First-principles data

1. Ni20AlB14 [Fm-3m], (111) surface, no spin: r2SCAN meta-GGA WF 5.21 eV
2. Y4HfN5 [C2/m], (31-2) surface: r2SCAN meta-GGA WF 1.79 eV
3. V (vanadium) [Im-3m], (100) slab: DFT (PBEsol) WF 3.85 eV [experimental value: V (Im-3m): work function 4.12 eV (thermionic)]
4. AuCu3-type PrSn3, (211) slab: r²SCAN+rVV10 WF 3.84 eV
5. As2 Cd1 Sn2 [R-3m], (0001) slab: r2SCAN meta-GGA WF 4.43 eV
6. Ca2 Ge3 Zn6 [P-62m], (10-10) slab: r2SCAN meta-GGA WF 3.38 eV
7. ordered In0.5Al0.5O [R-3m], (0001) slab: r²SCAN+rVV10 WF 3.93 eV
8. Sc5Si4 [Pnma], (010) surface: r2SCAN meta-GGA WF 4.82 eV
9. Mo1 Re1 V2 [Fm-3m], (111) slab: r2SCAN meta-GGA WF 3.83 eV
10. Nb4 Ru1 [R-3m], (11-20) slab: r2SCAN meta-GGA WF 4.43 eV
11. Fe3 Mn2 [C2/c], (010) slab: r2SCAN meta-GGA WF 4.05 eV
12. Pt1 Sb1 Ti6 [Pm-3], (211) slab: r2SCAN meta-GGA WF 3.74 eV
13. Ga1 N2 Zr3 [P63/mmc], (10-10) slab: r2SCAN meta-GGA WF 3.24 eV
14. Cu4 La1 Si2 [Cmmm], (010) slab: r2SCAN meta-GGA WF 2.34 eV
15. Hf5 Si4 [P41212], (102) slab: r2SCAN meta-GGA WF 3.98 eV
16. Ga1 Ir1 Nb6 [Pm-3], (221) slab: r2SCAN meta-GGA WF 3.80 eV